DFT results

crystal  space group  functional  shear modulus μ [GPa]  Young's modulus [GPa]
SrCaZr2N2S2F2  Pmm2  r²SCAN  53  133
LaCuO2  P4/mmm  r²SCAN  59  156
La$_{2}$FeTiAsN$_{3}$  P4/nmm  r²SCAN  66  167
Ta$_{2}$Ru$_{3}$  Pnma  r²SCAN  111  292
MnNi$_{4}$Be$_{2}$Ga  P4/mmm  r²SCAN  104  260
HfTaW$_{2}$  R3m  r²SCAN  98  256
Heusler Co$_{2}$TiGe  -  r²SCAN  99  255
Cu3Al2CrO6  C2/m  r2SCAN+U  73  193
Ba3Fe4Pd2As6  I4/mmm  r²SCAN  30  78
B$_{3}$NO$_{6}$  P1  r²SCAN  9  22
GdY$_{3}$RuI$_{5}$  P4$_{2}$/nnm  r²SCAN  14  35
ScTiCo2Be18Si4  I4/mcm  GGA-PBEsol  121  279
Li$_{2}$CuFeRh$_{4}$O$_{9}$  Cm  r2SCAN+U  44  120
tetragonal niobium manganese carbide Nb3MnC  P4/nmm, No. 129  r²SCAN  71  189
B2 VTc  -  r²SCAN  137  351
Sc$_{6}$Os$_{7}$Al$_{16}$  Fm$\bar{3}$m  r²SCAN  86  217